Calculated properties

Calculations on an O atom (neighbours Ga at 1.80 Å (which has 4 O), Zn at 1.92 Å (4 O), Zn at 1.93 Å (5 O)) in amorphous Ga-Zn-O with Ga:Zn = 2:1 (sample 2, generated by quenching, no defect introduced, smeared by 1 eV, energy axis anchored to the peak position measured for ZnO) with LAK with a full core hole on r2SCAN geometries (remark: not checked against measurements; a learned potential made the glass) yield an oxygen K-edge photoabsorption cross section at peak 1 of 2 of 0.97 Mb and a maximum cross-section σ_max of O K-edge absorption peak 2 of 2 of 0.36 Mb.
Calculations on an O atom (neighbours Ga at 1.81 Å (which has 5 O), Ga at 1.91 Å (5 O), Zn at 1.94 Å (5 O)) in amorphous 1:4:1 indium-gallium-zinc oxide (sample 4, generated by quenching, no defect introduced, smeared by 1 eV, energy axis anchored to the peak position measured for ZnO) with LAK with a full core hole on r2SCAN geometries (remark: not checked against measurements; a learned potential made the glass) yield an oxygen K-edge photoabsorption cross section at peak 1 of 3 of 0.93 Mb, a maximum cross-section σ_max of O K-edge absorption peak 2 of 3 of 0.96 Mb and a photoabsorption cross-section σ at the 3rd of 3 O K-edge peaks of 0.78 Mb.
With r2SCAN with half a core hole, we obtain for an O atom (neighbours Zn at 1.93 Å (which has 4 O), In at 2.06 Å (5 O), In at 2.13 Å (6 O)) in amorphous InGaZnO₄ quenched at 270 K/ps (sample 6, generated by quenching, no defect introduced, smeared by 1 eV, energy axis anchored to the peak position measured for ZnO) (remark: not checked against measurements; a learned potential made the glass) an oxygen K-edge photoabsorption cross section at peak 1 of 3 of 0.95 Mb, a maximum cross-section σ_max of O K-edge absorption peak 2 of 3 of 0.83 Mb and a photoabsorption cross-section σ at the 3rd of 3 O K-edge peaks of 0.56 Mb.
With r2SCAN with half a core hole, we obtain for an O atom (neighbours Ga at 1.94 Å (which has 5 O), In at 2.13 Å (6 O), In at 2.23 Å (6 O), In at 2.27 Å (6 O)) in amorphous In-Ga-O with In:Ga = 2:1 (sample 3, generated by quenching, no defect introduced, smeared by 1 eV, energy axis anchored to the peak position measured for ZnO) (remark: not checked against measurements; a learned potential made the glass) an oxygen K-edge photoabsorption cross section at peak 1 of 2 of 1.32 Mb and a maximum cross-section σ_max of O K-edge absorption peak 2 of 2 of 0.68 Mb.
With r2SCAN with half a core hole, we obtain for an O atom (neighbours In at 2.06 Å (which has 4 O), In at 2.21 Å (6 O), In at 2.24 Å (5 O), In at 2.25 Å (6 O); 2.52 Å from the defect) at an O vacancy (charge +2; the missing O was bonded to 3 In and 1 Zn; nearest metals Zn at 2.2 Å, In at 2.4 Å, In at 2.5 Å, In at 2.6 Å and In at 3.0 Å) in amorphous 5:1:3 indium-gallium-zinc oxide (1 eV smearing, energy calibration from the experimental ZnO peak position) (remark: not checked against measurements; a learned potential made the glass) an oxygen K-edge photoabsorption cross section at peak 1 of 4 of 1.06 Mb, a maximum cross-section σ_max of O K-edge absorption peak 2 of 4 of 1.05 Mb, a photoabsorption cross-section σ at the 3rd of 4 O K-edge peaks of 0.75 Mb and an O K-edge XAS intensity at the top of peak 4 of 4 (as a cross section) of 0.50 Mb.
Calculations on an O atom (of a hydroxyl; neighbours In at 2.20 Å (which has 6 O), In at 2.22 Å (6 O); H at 0.974 Å; 0.97 Å from the defect) at interstitial H (charge +1; as a hydroxyl; nearest metals Ga at 2.6 Å, In at 2.7 Å, In at 2.7 Å, Zn at 3.2 Å and Ga at 3.2 Å) in amorphous 2:3:1 indium-gallium-zinc oxide (1 eV smearing, energy calibration from the experimental ZnO peak position) with r2SCAN with half a core hole (remark: not checked against measurements; a learned potential made the glass; includes a lasting rearrangement of the glass) yield an oxygen K-edge photoabsorption cross section at peak 1 of 2 of 0.74 Mb and a maximum cross-section σ_max of O K-edge absorption peak 2 of 2 of 1.27 Mb.
With LAK with a full core hole on r2SCAN geometries, we obtain for an O atom (of a hydroxyl; neighbours Zn at 2.04 Å (which has 4 O), Zn at 2.22 Å (5 O), In at 2.52 Å (6 O); H at 0.970 Å; 0.97 Å from the defect) at interstitial H (charge +1; as a hydroxyl; nearest metals Zn at 2.4 Å, Ga at 2.6 Å, Zn at 2.6 Å, Zn at 2.7 Å and In at 2.8 Å) in amorphous 5:1:6 indium-gallium-zinc oxide (1 eV smearing, energy calibration from the experimental ZnO peak position) (remark: not checked against measurements; a learned potential made the glass) an oxygen K-edge photoabsorption cross section at peak 1 of 2 of 1.43 Mb and a maximum cross-section σ_max of O K-edge absorption peak 2 of 2 of 0.58 Mb.
Calculations on the mean spectrum of 8 random O atoms in amorphous Ga-Zn oxide (Ga:Zn = 1:1) (defect-free, quenched sample 5, 1 eV broadening, energy scale calibrated to ZnO's measured peak) with r2SCAN with a full core hole (remark: not checked against measurements; a learned potential made the glass) yield an absorption cross-section at the only O K-edge peak of 1.03 Mb.
With r2SCAN with half a core hole, we obtain for an O atom (neighbours Ga at 1.87 Å (which has 4 O), Zn at 1.96 Å (4 O), Zn at 2.02 Å (3 O), Zn at 2.26 Å (4 O); 2.62 Å from the defect) at an O vacancy (charge 0; the missing O was bonded to 1 Ga and 2 Zn; nearest metals Ga at 1.5 Å, Zn at 1.5 Å, Zn at 1.8 Å, Ga at 3.1 Å and Zn at 3.2 Å) in amorphous Ga-Zn-O with Ga:Zn = 1:5 (1 eV smearing, energy calibration from the experimental ZnO peak position) (remark: not checked against measurements; a learned potential made the glass) an oxygen K-edge photoabsorption cross section at peak 1 of 3 of 1.11 Mb, a maximum cross-section σ_max of O K-edge absorption peak 2 of 3 of 0.94 Mb and a photoabsorption cross-section σ at the 3rd of 3 O K-edge peaks of 0.65 Mb.